Task: estimate the r2SCAN+D3(BJ) result for the V<sub>Mg</sub><sup>0</sup> defect (site 1 of 2) in Hg<sub>2</sub>MgTe<sub>3</sub> (space group P3m1) (pure-element reservoirs, 48-atom supercell) (remark: doubtful: it includes the strain energy of another functional's geometry).
Answer: formation energy 3.7 eV

Q: What does HSE06 give for Zn<sub>4</sub>PtY<sub>5</sub>(1 0 1) (space group P4/mmm) (3.5-Å-thick slab) (remark: doubtful: it includes the strain energy of another functional's geometry)?
A: The surface energy is 1.3 J/m2.

Q: What does PET-OMat-S (machine-learned potential) give for Co<sub>3</sub>Ru<sub>6</sub>Mo (space group P3m1)?
A: The elastic constant C44 is 119.3 GPa and the Poisson's ratio (Hill average) is 0.268.

Task: estimate the rVV10 result for Ta substituting for Nb (site 1 of 2) in ZrNb2MoS8 (space group P3m1) (1 in 6) (remark: doubtful).
Answer: net spin moment of the cell 2.741 μB